{"formula": "Os3 Pd4", "sg": "C2/m, #12", "xc": "r2SCAN", "⟨d_NN⟩ (Os site, 12-fold coordination) [Å]": 2.715}